Computed values

| Crystal | Space group | Method | Result |
|---|---|---|---|
| Ba2TcO4 | No. 139 | r²SCAN | AFM ordering temperature (T_N) 393 K; mean-field critical temperature 900 K; paramagnetic Curie–Weiss temperature -834 K; spin wave (SW) bandwidth W_SW 177 meV; maximum magnon propagation speed 78 km/s |
| LiMgCrO4 | Cmcm | HSE06 | maximum absolute site-projected moment within Cr spheres 0.79 Bohr magnetons |
| TaNbGaC | No. 164 | r²SCAN | bulk elastic modulus 200 GPa |
| Cr4GaC2P | No. 187 | r²SCAN+SOC | m_L(P) with spins along the c direction 0.003 Bohr magnetons; P orbital moment for magnetization along the a axis 0.000 Bohr magnetons |
| NiPt3Zn | No. 12 | r²SCAN | bandgap calculated with spin–orbit coupling (SOC) 0.00 eV |
| Sc4Pd5Pt4 | No. 87 | r²SCAN | partial DOS of Sc 3d states at E_F per eV and Sc atom 0.43; partial DOS of Pd 4d states at E_F per eV and Pd atom 0.15; partial DOS of Pt 5d states at E_F per eV and Pt atom 0.25 |
| ScHfCu2Ge2 | No. 156 | r²SCAN | DOS at E_F with SOC 0.38 per eV per atom |
| Tm4O4(BO3)Cl | No. 14 | r²SCAN | Pugh's ratio B/G 2.29; longitudinal sound velocity v_L 4.92 km/s; transverse acoustic velocity 2.58 km/s; average sound velocity 2.89 km/s; Θ_D 363 K; amorphous limit of the lattice thermal conductivity 1.0 W m-1 K-1 |
| Ca3Y2Pt4 | No. 14 | r²SCAN | ρλ figure of merit along the worst transport axis 39.1 ×10⁻¹⁶ Ω m² |
| Ti2Pt9Al | No. 123 | r²SCAN | ρλ figure of merit along the worst transport axis 24.3 ×10⁻¹⁶ Ω m² |
| KBaPS4 | No. 62 | r²SCAN+rVV10 | magnitude of C_Q(Ba) 36.1 MHz; highest Ba NQR frequency 18.5 MHz; zz component of the P electric-field-gradient tensor in its principal axis system 0.66 ×10²¹ V/m²; asymmetry parameter of the electric field gradient at P 0.31 |
| K2CaHgCl6 | No. 146 | r²SCAN+rVV10 | VB1–VB2 splitting 0.06 eV |